r²SCAN+U run on MnFeO(BO3) (Pnma), (010) surface, ending in MnFeO(BO3) over MnFeO(BO3) finished: depth of empty surface states below the conduction band minimum = 0.45 eV, isotropic surface stress f (tensile positive) = 2.1 N/m
r²SCAN run on (11-20) BaF6Se surface (#166), terminated by 2 F over BaSeF2 finished: depth of empty surface states below the conduction band minimum = 0.19 eV, isotropic surface stress f (tensile positive) = -0.2 N/m
r²SCAN+rVV10 run on (001) CaSnSr2Te4 surface (#10), terminated by half a layer of SrSn over 2 Te finished: depth of empty surface states below the conduction band minimum = 0.13 eV, isotropic surface stress f (tensile positive) = 0.0 N/m
r²SCAN run on BaRh2(P2O7)2 (P-1), (001) surface, ending in O over O finished: depth of empty surface states below the conduction band minimum = 1.07 eV, isotropic surface stress f (tensile positive) = 0.8 N/m
r²SCAN run on (100) SnSr2 surface (#62), terminated by Sr over Sr finished: depth of empty surface states below the conduction band minimum = 0.24 eV, isotropic surface stress f (tensile positive) = 0.3 N/m
r²SCAN run on (001) Cu2FO4P surface (#15), terminated by half a layer of Cu over OF, 2 O, Cu, O, P, P, O, Cu, 2 O, OF and 2 Cu finished: depth of empty surface states below the conduction band minimum = 0.43 eV, isotropic surface stress f (tensile positive) = -0.2 N/m
r²SCAN run on (10-10) Ba2BrH3 surface (#164), terminated by half a layer of HBr over BaH finished: depth of empty surface states below the conduction band minimum = 0.24 eV, isotropic surface stress f (tensile positive) = -0.2 N/m
r²SCAN run on (001) CaSnSr surface (#62), terminated by Sr over Sn finished: depth of empty surface states below the conduction band minimum = 0.12 eV, isotropic surface stress f (tensile positive) = -0.1 N/m